Calculated properties

Formula & Case & Theory & Remark & XPS chemical shift of W 4f7/2 vs. W bonded to 6 F in WF$_6$(g) [eV] & Final-state effect on the W 4f7/2 core-electron binding energy shift from W bonded to 6 F in gaseous WF$_6$ [eV] \\
\hline
clean Ge(100)-p(2×2) surface with asymmetric dimers & W atom (bonded to 6 F, and to Ge of the surface) of intact adsorbed WF6, coverage 0.78 × 10¹⁴ cm⁻² & r2SCAN ΔSCF on r2SCAN+rVV10 geometries & not checked against measurements; partly dissociated, with a bond stretched by over 18%; less sure, as electrons probably drifted into a level that the hole pulls down; less sure for a transition metal in a compound & -5.33 & -3.41 \\
Si$_{0.5}$Ge$_{0.5}$(100) with all dimers as OH–Si–Ge–H, alternating in orientation along the row & W atom (in F5W; bonded to 5 F, and to O of the surface) of the adsorbed product of the step O-H* + WF6 → O-WF5* + HF, coverage 0.82 × 10¹⁴ cm⁻² & r2SCAN ΔSCF on r2SCAN+rVV10 geometries & not checked against measurements; one random arrangement of the alloy; the product may have lower forms; less sure, as electrons probably drifted into a level that the hole pulls down; less sure for a transition metal in a compound & -5.66 & -3.97 \\